Computed values

Hf$_{2}$ZnNi$_{3}$Al$_{2}$ (P-4m2)
functional: PET-OMat-S (machine-learned potential)
energy of formation: -0.54 eV per atom

YCuGe (P6$_{3}$mc)
functional: MACE-MPA-0 (machine-learned potential)
remark: without LO-TO splitting
top optical phonon: 215 cm⁻¹

In$_{2}$SiO (I-42d)
functional: HISS
calculated band gap: 0.00 eV

Mo2SiGe (Amm2)
functional: DFT-HSE06
density of states within about 0.2 eV of the Fermi level: 0.313 states/eV per atom

β-Al$_{2}$TiO$_{5}$ (Cmcm)
functional: PET-OMat-S (machine-learned potential)
volume: 10.5 Å³ per atom

SrAgIn (Imm2)
functional: PET-OMAD-S (machine-learned potential)
remark: without LO-TO splitting
top optical phonon: 140 cm⁻¹

InAuNiSn (P3m1), under biaxial strain of -0.75% in the (11-20) plane
functional: DFT-r2SCAN
calculated band gap: 0.00 eV

Ca$_{3}$NSb (P6$_{3}$/mmc)
functional: PET-MAD-S 1.6 (machine-learned potential)
lowest optical phonon at the zone centre (negative if imaginary): 59.54 cm⁻¹

PbRuTeO$_{6}$ (P312), under biaxial strain of -1% in the (0001) plane
functional: PBEsol+DMFT
largest lasting moment of a d shell in the paramagnet: 1.681 μB
largest instantaneous moment of a d shell: 2.050 μB

HfIrRhSn (I-4m2)
functional: DFT-PBEsol
volume: 16.5 Å³ per atom

KLiTlTaSe$_{4}$ (I222)
functional: PET-OMAD-S+D3(BJ) (machine-learned potential)
bulk modulus: 26 GPa

K2CdSiS3Te (Cm)
functional: DFT-r2SCAN
mean electron mass: 0.27 electron masses

CaLaRhPd (C2)
functional: DFT-HSE06
volume: 23.6 Å³ per atom

TiFe$_{5}$ (F-43m), under 5 GPa
functional: DFT-PBEsol
net moment: 1.54 μB per atom

Ga$_{5}$P$_{4}$Sb (Imm2), under biaxial strain of +1% in the (100) plane
functional: DFT-HSE06
longest distance from Sb to its first shell of neighbours: 2.635 Å
strain normal to the (100) plane: -0.485 %

MgCd$_{3}$Te$_{4}$ (P3m1), uniaxially strained by -1% along [1-100]
functional: RS-DDH
calculated band gap: 1.89 eV

BeZn4S3Te2 (R3m), +2% biaxial strain in the (10-10) plane
functional: PET-OMat-S (machine-learned potential)
lowest optical phonon at the zone centre (negative if imaginary): 33.59 cm⁻¹

WHfMo2S8 (P-6m2), on the lattice of WTiMo2S8
functional: HSEsol+SOC
density of states within about 0.4 eV of the Fermi level: 0.076 states/eV per atom

Zr2CoNi (P21/m), at 8 GPa
functional: DFT-r2SCAN
lattice constant a: 5.138 Å
lattice constant b: 3.988 Å
lattice constant c: 6.350 Å
density: 8.048 g/cm³
mean distance to the nearest neighbour: 2.590 Å
shortest distance from Zr to its first shell of neighbours: 2.576 Å

BaSeI (Immm)
functional: PBE0
calculated band gap: 3.78 eV

LaNiBi (F-43m), +1.2% [001]/[110] shear strain
functional: DFT-PBEsol
calculated smallest direct gap: 0.761 eV

BiSb$_{3}$SeTe$_{5}$ (Pm)
functional: rVV10
shear modulus (Hill average): 19.73 GPa
Young's modulus (Hill average): 49.56 GPa
Poisson's ratio (Hill average): 0.256

NbP (R3m), keeping the ZrP lattice
functional: WC
density of states within about 0.2 eV of the Fermi level: 0.990 states/eV per atom
mean Fermi velocity: 3.357 10⁵ m/s

MoN2 (P-6m2), -3% biaxial strain in the (0001) plane, other dimensions held
functional: DFT-HSE06
calculated smallest direct gap: 1.926 eV

Mg$_{2}$Cd$_{3}$S$_{5}$ (Cm)
functional: RS-DDH
calculated band gap: 3.21 eV

Ga6Se5S (P3m1), +1.6% uniaxial strain along [1-100]
functional: rVV10
remark: without LO-TO splitting
top optical phonon: 300 cm⁻¹

Sr$_{2}$CaPbS$_{4}$ (P2/m)
functional: DD-r2SCANH
calculated smallest direct gap: 3.850 eV

B$_{4}$P$_{2}$NSb (P-4m2)
functional: DFT-r2SCAN
remark: without LO-TO splitting
top optical phonon: 838 cm⁻¹

Sc3Pd2Ni (P4/mmm)
functional: r2SCAN+SOC
volume: 17.1 Å³ per atom

ZrNi$_{5}$ (Cmmm), uniaxially strained by +0.8% along [010]
functional: EAM (force field)
energy relative to the unstrained cell: 0.214 meV/atom
uniaxial stress, positive in tension: 0.711 GPa

SnGeO$_{4}$ (Pnc2)
functional: DFT-PBEsol
calculated smallest direct gap: 1.409 eV

TiCu$_{2}$Pt (P4mm)
functional: MACE-MPA-0 (machine-learned potential)
energy of formation: -0.33 eV per atom